formula & symmetry & system & functional & remark & a_iso(²⁷Al) [MHz] & ²⁷Al anisotropic hyperfine constant b (A∥ = a + 2b) [MHz] \\
\hline
alpha-alumina & R-3c, rhombohedral & H–Zr complex (Hᵢ–Zr_Al), charge +1, spin 1/2, about C1 symmetry, nucleus: Al with 6 O at 1.88 to 1.94 Å and 1 H at 1.95 Å, 1.95 Å from the atom with the most spin & PBEsol on HSE06 geometries & this charge is never the stable one; the isotropic part lacks core polarization & -8.52 & 0.85 \\
wurtzite AlN & P63mc & Hf on Al's site, charge 0, spin 1/2, about Cs symmetry, nucleus: Al with 4 N at 1.87 to 1.90 Å, 5.27 Å from the atom with the most spin & PBEsol on HSE06 geometries & the isotropic part lacks core polarization & 23.4 & 0.77 \\
ordered Hf₀.₅Zr₀.₅O₂ & Pc, monoclinic & Y–Al complex (Y_Hf–Al_Hf), polar orthorhombic phase, Hf and Zr in alternate (001) planes, charge -1, spin 1/2, about C1 symmetry, nucleus: Al with 6 O at 1.90 to 2.01 Å, part of the defect, 1.9 Å from the atom with the most spin & DD-PBE0 on HSE06 geometries & this charge is never the stable one; the isotropic part lacks core polarization & -29.1 & 0.92 \\
cubic yttrium oxide & - & Al–Al complex (Al_Y–Al_Y), charge +1, spin 1/2, on the Y site with 6 O at a mean 2.28 Å and the Y site with 6 O at a mean 2.28 Å, about C1 symmetry, nucleus: Al with 5 O at 1.85 to 1.97 Å, part of the defect, 1.97 Å from the atom with the most spin & HSE06 & a lower, rearranged state exists; the isotropic part lacks core polarization & -21.7 & 0.89 \\